Calculated properties

Formula, Space group, Method, Result
LiCa7Cu8O16, #8, HSE06 hybrid DFT, mass per unit volume 4.67 g cm⁻³; E_compound − E_competing phases 65 meV/atom
Hg8Cd7PtO16, #14, HSE06 hybrid DFT, total magnetic moment per atom 0.00 μB/atom
NaAlS2, #166, r2SCAN meta-GGA, V/N 17.9 Å³/atom
ScMnB4, #65, r2SCAN meta-GGA, V/N 8.8 Å³/atom